Computed values

| Compound | Space group | System | Theory | Remark | Result |
|---|---|---|---|---|---|
| AgAlP2S6 | Fdd2 | O dopant on a S site (O_S), Wyckoff position 16b at (0.03, 0.27, 0.66), most favourable chemical potential limit for the defect | r2SCAN with HSE06 band edges | further charges may be stable | formation energy at the VBM for charge state 0 0.71 eV |
| VFe4AlSi2 (0001) surface | R-3m | top layer Al, then Fe and, on the other side, top layer Fe, then Si | r²SCAN | - | γ_avg 3.11 J m⁻²; mean surface stress (fxx + fyy)/2 (tension positive) 2.7 N/m |